r2SCAN+rVV10 run on an adatom of Sc on free-standing monolayer 2H-WSe2 finished: ground-state charge for electron chemical potential at midgap = 1 e
HSE06-D3(BJ)//r2SCAN+rVV10 run on hydroxylated monoclinic ZrO2(-111), with 4.5 bridging OH per nm², reaction O-H* + Hf(NEtMe)4 → O-Hf(NEtMe)3* + HNEtMe (Hf(NEtMe)4 = tetrakis(ethylmethylamido)hafnium), 1.33 nm² cell (remark: r2SCAN+rVV10 missed its lab check on barriers; includes a rearrangement of the surface) finished: energy barrier with respect to the adsorbed state = 0.27 eV
optB88-vdW//r2SCAN+rVV10 run on bare W(110) surface, reaction Hhfac → C5HF6O2* + H* (by C-H scission; Hhfac = hexafluoroacetylacetone (enol)), slab cell with a surface area of 1.13 nm² (remark: r2SCAN+rVV10 missed its lab check on barriers) finished: energy barrier with respect to the adsorbed state = 1.27 eV, transition-state energy referenced to the reactants at infinite separation = -1.92 eV
r2SCAN meta-GGA run on a-InGaZnO4 obtained at a quenching rate of 270 K ps⁻¹, O atom (bonded to 1 In and 3 Zn; 2.98 Å from the defect) at an O vacancy holding one H (charge +1; as H on metal; the missing O was bonded to 1 In, 1 Ga and 2 Zn; nearest metals Ga at 1.9 Å, In at 2.2 Å, Zn at 2.3 Å, Zn at 2.5 Å and Zn at 3.6 Å) (remark: not checked against measurements; a learned potential made the glass; includes a lasting rearrangement of the glass; without the cell's charged background, about 0.2 eV higher per unit of positive charge; with the core hole its sign may differ) finished: initial-state chemical shift of the O 1s binding energy from its mean in the defect-free film = 0.45 eV, defect-induced initial-state shift in the O 1s binding energy of the same atom = 0.37 eV
scalar-relativistic r2SCAN run on neutral He atom interacting with a neutral Mn atom in vacuum, lowest-lying state found, unrestricted orbitals finished: expectation value of S² at a separation of 0.05 Å = 3.75, expectation value of S² at a separation of 0.07 Å = 3.75, expectation value of S² at a separation of 0.1 Å = 3.75, expectation value of S² at a separation of 0.125 Å = 3.75, expectation value of S² at a separation of 0.15 Å = 3.75, expectation value of S² at a separation of 0.2 Å = 3.75
r2SCAN-D4/SMD//B3LYP-D4 run on the aqueous cleavage of the Hf-N bond of Hf(OH)3-NHHf(OH)3 (a cluster model of the oxidised surface of a nitride of Hf) by HF, 3 further explicit waters, etchant at 1 mol/L, a path on which the metal first binds the new group (remark: this method missed its lab check; no saddle was found, so a constrained structure stands in for it; includes the metal's uptake of water; the metal may hold too few waters; forms with a further bridge, which can be much lower, were left out) finished: Gibbs free energy change ΔG on going from the separated reactants to the second TS (Hf–N scission) at 25 °C = -141.1 kJ mol⁻¹
PBE0-D3(BJ)//ωB97X-D3(BJ) run on gas-phase dissociative electron attachment e⁻ + In(acac) → In + acac⁻, acac: acetylacetonato (remark: not checked against measurements) finished: thermochemical onset at 0 K = 1.10 eV
r2SCAN-D4/SMD//B3LYP-D4 with no outer waters run on aqueous half-reaction [MoO(OH)3(H2O)] + H2O + H⁺ + e⁻ ⇌ [Mo(OH)4(H2O)2] (remark: the same calculation in ωB97M-V/SMD missed its lab check; the method's mean absolute error on like measurements is 0.26 V) finished: E° vs SHE = -0.76 V
harmonic transition-state theory on r2SCAN+rVV10//rev-vdW-DF2 run on the reaction AlH3(N(CH3)3)* → AlH2(N(CH3)3)* + H* on Al-terminated θ-CuAl2(001) precovered with 2.2 acac per nm², 1.83 nm² cell, acac: acetylacetonate (remark: the same calculation in rev-vdW-DF2 missed its lab check on clean surfaces' barriers; the surface itself rearranges; the layer rearranges into a higher form than its reference, and a lower one may exist; the layer has a lower arrangement that the search missed; the barrier may be too high, as the path starts above the reactants' lowest state; may be too fast, as any rise to the separated fragments isn't counted) finished: decadic logarithm of the forward rate coefficient in s⁻¹ at 200 °C = 0.8, decadic logarithm of the forward rate coefficient in s⁻¹ at 300 °C = 2.9, decadic logarithm of the forward rate coefficient in s⁻¹ at 400 °C = 4.5
transition-state theory on optB88-vdW//r2SCAN+rVV10 run on adsorbate-free Ge(100) with p(2×2) dimer buckling, reaction GeH4 → GeH3* + H*, A = 1.28 nm², P = 10 Pa (remark: r2SCAN+rVV10 missed its lab check on sticking probabilities; a lower path may exist) finished: Arrhenius activation energy of the reaction from the adsorbed state at 250 °C = 0.56 eV, log10 of the forward rate constant from the adsorbed state (s⁻¹) at 250 °C = 6.8, log10 of the back-reaction rate constant in s⁻¹ at 250 °C = -0.9, log10 of the forward turnover frequency in s⁻¹ at 250 °C, neglecting the reverse reaction = -0.8
r2SCAN+rVV10 run on fluorinated bixbyite In2O3(111), with 3.4 F per nm², reaction In(NMe2)2* + F* + Ga(NMe2)3(g) → In(NMe2)3* + GaF(NMe2)2(g) at a top In atom (originally bonded to 3 O and 3 F), 1.78 nm² cell (remark: not checked against measurements; a state may be metastable) finished: ligand uptake energy (negative = exothermic) = 0.70 eV
optB88-vdW//rev-vdW-DF2 run on CH2CHCHCH2 adspecies on the Si termination of tetragonal MoSi2(112) (remark: the same calculation in rev-vdW-DF2 missed its lab check on binding energies) finished: harmonic free energy of adsorption at 10 Pa and 200 °C = -0.86 eV, harmonic free energy of adsorption at 10 Pa and 300 °C = -0.57 eV, harmonic free energy of adsorption at 10 Pa and 400 °C = -0.29 eV